* adsorbate-free Ru(0001) against model SiOCH (methylated a-SiO2, 2.8 Si-bound CH3 and 1.4 OH per square nanometre), initial uptake of bis(2,4-dimethylpentadienyl)ruthenium after the inhibitor bis(dimethylamino)dimethylsilane (100 Pa; a layer with a one-molecule gap in each cell wherever it stays, which leaves SiOCH with none), precursor partial pressure 10 Pa: transition-state theory on r2SCAN+rVV10 (no better than guessing on published processes) (remark: this method missed its lab check on sticking probabilities; first steps on ideal surfaces, not a film's selectivity; one patch of a glass that a learned potential made; the slab may have a lower form; this approach missed its lab check on selectivity; uptake on Ru(0001) may be too high; uptake on SiOCH may be too low) log10 of the uptake rate on Ru(0001) over that on SiOCH (150 °C) 10.8, log10 of the uptake rate on Ru(0001) over that on SiOCH (250 °C) 9.5, log10 of the uptake rate on Ru(0001) over that on SiOCH (350 °C) 8.7